We ran HSE06 on plumbous oxide (space group P4/nmm) and found that its net moment is 0.0 μB per atom. When Cs2Sn(IO3)6 (space group R-3) is calculated with r2SCAN, the bulk modulus is 25 GPa. When intermetallic Mg8IrAu7Sn8 (space group F-43m) is calculated with r2SCAN, the shear modulus is 32 GPa and the Young's modulus is 84 GPa. We ran r2SCAN on Sc2MgC (space group R-3m) and found that its bulk modulus is 62 GPa. We ran r2SCAN on the (107) surface of RuIrGa3 (space group I4mm) and found that its surface energy is 1.5 J/m². When HfF3 (space group Pnma) is calculated with r2SCAN, the shear modulus is 56 GPa and the Young's modulus is 143 GPa. When the (001) surface of GeSiS3 (space group P1) is calculated with r2SCAN+rVV10, the semilocal ionisation energy is 5.16 eV and the semilocal electron affinity is 3.17 eV. When scandium gallium oxide (ScGaO3) (space group Pnma) is calculated with r2SCAN, the volume is 10 Å³ per atom. When Ca3Al4O9 (space group Cmm2) is calculated with HSE06, the calculated least direct gap is 5.73 eV, the density is 3.07 g/cm³ and the energy above competing phases is 11 meV/atom. We ran HSE06 on calcium metagermanate (space group C2/c) and found that its calculated band gap is 5.0 eV. When the (010) facet of rubidium mercury cadmium telluride (Rb2HgCd2Te4) (space group I222) is calculated with r2SCAN+rVV10, the surface energy is 0.3 J/m². We ran r2SCAN on rhenium boride (Re3B) (space group Cmcm) and found that its density is 19.20 g/cm³, its energy above competing phases is -25 meV/atom, its cohesive energy is 7.43 eV/atom and its states at Fermi level is 0.54 per eV per atom. In the lab, it shows a density of 19.4 g/cm³. We ran r2SCAN on the (101) facet of titanium nickel antimonide (Ti4Ni5Sb5) (space group I-4) (non-spin-polarized) and found that its surface energy is 1.5 J/m². When cobalt gallium sulfide (CoGaS3) (space group R3m) is calculated with r2SCAN+rVV10, the shear modulus is 34 GPa and the Young's modulus is 85 GPa. When beryllium tin fluoride (BeSnF4) (space group Cm) is calculated with r2SCAN+rVV10, the calculated least direct gap is 5.10 eV. We ran HSE06, as a correction to r2SCAN+rVV10 on the (010) facet of AgMoO2(AsO4) (space group Pna2_1) and found that its ionisation energy by HSE06 is 8.60 eV.